Simulation summary

vacant O site with 2 additional H near the a-SiO2/a-InGaZnO4 interface (model #2), at a depth of 1.2 Å in amorphous InGaZnO4 from interface 1
functional: r2SCAN meta-GGA
remark: one site in one model; one charge is only metastable; the passivant doesn't stay bonded at the defect; the defect moves or rebonds away from this site; includes a wider rearrangement of the stack; an unsure charge correction; the same calculation in HSE06 missed its lab check
E(+4/+3) − E_V, with E_V of amorphous InGaZnO4: 5.39 eV
E(+4/+2) − E_V, with E_V of amorphous InGaZnO4: 2.88 eV